Calculated properties

compound; symmetry; method; remark; result
Yb2Ge2O7; Fd-3m; HSE06; -; theoretical energy band gap 4.58 eV
Co1 Mn1 N2; I-42d, #122; r²SCAN; -; "site magnetic moment (max.) 2.24 μB; μ0M 0.00 T; magnitude of the spin polarisation P at the Fermi energy 97 %"
As3 Ge1 Hf4 S3 Se1 Si8 Ta4; P4mm, #99; r²SCAN; -; "Wulff-averaged surface energy 0.62 J/m^2; largest {hkl} Wulff area fraction 74 %; flatness of the Wulff polyhedron 5.8; elongation of the equilibrium crystal habit 1; sphericity of the Wulff shape 0.58; 5 nm particle formation energy -0.717 eV/atom"
GdZr7O15F; Cm; HSE06; -; theoretical energy band gap 5.73 eV
Al1 Ga1 S1 Se1; R3m, #160; r²SCAN; -; magnetic moment per atom 0.00 Bohr magnetons per atom
Br1 P1 S2 Zn4 (230) surface; Pc, #7; r²SCAN; perhaps lowered by a distortion; E_surf 0.45 J/m^2
ordered Mg0.25Cd0.75I2; P6_3mc, #186; HSE06+D3; -; theoretical energy band gap 3.08 eV
Al15 B1 Co15 Ru1; Cm, #8; r²SCAN; -; ΔEf -0.48 eV/atom